Simulation summary

| formula | space group | case | theory | ionization potential (IP) [eV] |
|---|---|---|---|---|
| RbInP | C2/m | (010) surface, 10.4 Å film | optB88-vdW | 2.9 |
| (1 0 0)-oriented tetragonal Al4InN5 surface | #82 | 10.6-Å-thick slab | PBEsol+D3 | 5.8 |